Crystal; Space group; System; Functional; Remark; Strain normal to the (001) plane [%]
UNiP2; P4/nmm; +1.5% biaxial strain in the (001) plane; DFT (PBEsol); -; -1.843
Cr4Al3; I4/mmm; -0.8% biaxial strain in the (001) plane; r2SCAN meta-GGA; doubtful; 0.612
AuAg8; I4/mmm; +1.5% biaxial strain in the (001) plane; r2SCAN meta-GGA; -; -2.152
ZrPt6Ag; P4/mmm; -2.4% biaxial strain in the (001) plane; r2SCAN meta-GGA; -; 2.938
Ca4ZnO5; I4; +1.5% biaxial strain in the (001) plane; HSE06 hybrid DFT; -; -1.017
GdBi2O4Cl; P4/mmm; -1% biaxial strain in the (001) plane; DFT (PBEsol); -; 0.737
MgZnHg2Te4; I-42m; +1% biaxial strain in the (001) plane; HSE06 hybrid DFT; -; -1.302
Pb2Cr3As2O2; I-4m2; -2% biaxial strain in the (001) plane; DFT (PBEsol); -; 5.025
defect chalcopyrite CdAl2Se4; -; -0.8% biaxial strain in the (001) plane; r2SCAN meta-GGA; -; 0.938
HfRh4In2Si; P4/mmm; +2% biaxial strain in the (001) plane; r2SCAN meta-GGA; -; -2.679
Hf3FeRh2; P4/mmm; -1.2% biaxial strain in the (001) plane; r2SCAN meta-GGA; -; 1.215
stannite Cu2HgSnSe4; I-42m; -2% biaxial strain in the (001) plane; r2SCAN meta-GGA; -; 2.680
SnCd3Se4; I4/mmm; -1% biaxial strain in the (001) plane; r2SCAN meta-GGA; -; 0.674
WGe2; I4/mmm; +3.6% biaxial strain in the (001) plane; r2SCAN meta-GGA; -; -1.379
Fe4TiSi3; P4/mmm; +1% biaxial strain in the (001) plane; r2SCAN meta-GGA; -; -0.541
CuGaSnSe4; I-4; -1% biaxial strain in the (001) plane; HSE06 hybrid DFT; -; 0.950
TaNbCo3Al3; P4mm; +1% biaxial strain in the (001) plane; r2SCAN meta-GGA; -; -1.325
FePt6Ni; P4/mmm; +4.5% biaxial strain in the (001) plane; DFT (PBEsol); -; -5.777
Zr4Ir4FeCoNi2Al4; I-42m; +1.5% biaxial strain in the (001) plane; DFT (PBEsol); -; -2.200
Sr3AsClBr2; P4/mmm; -0.5% biaxial strain in the (001) plane; HSE06 hybrid DFT; -; 0.129
SbGaO2Se; P4mm; -0.75% biaxial strain in the (001) plane; HSE06 hybrid DFT; -; 0.591
LaNiCuSi2; P4/nmm; +1.5% biaxial strain in the (001) plane; r2SCAN meta-GGA; -; -1.352
ordered BaMg0.75Zn0.25; P4/mmm; +1.2% biaxial strain in the (001) plane; r2SCAN meta-GGA; -; -1.428
Sn2TiO4; P4_2/mbc; +1.5% biaxial strain in the (001) plane; r2SCAN meta-GGA; -; -0.552
Y5NiSe4; I4/m; +2.4% biaxial strain in the (001) plane; r2SCAN meta-GGA; -; -0.772
RuCoSi; P4/nmm; +1.5% biaxial strain in the (001) plane; DFT (PBEsol); -; -1.109
CrCoPt6; P4mm; -1% biaxial strain in the (001) plane; r2SCAN meta-GGA; -; 1.083
TiCo2Sn; P4/mmm; +0.5% biaxial strain in the (001) plane; r2SCAN meta-GGA; -; -0.367
FeSi5; I4/mcm; -3% biaxial strain in the (001) plane; r2SCAN meta-GGA; -; 1.405
NaGaTe2; P-4m2; +0.5% biaxial strain in the (001) plane; HSE06 hybrid DFT; -; -0.392
ordered BaIn2.5Al1.5; P-4m2; +0.75% biaxial strain in the (001) plane; r2SCAN meta-GGA; -; -0.471
Ni8CuRhAl10; I4/mmm; +3% biaxial strain in the (001) plane; r2SCAN meta-GGA; -; -3.583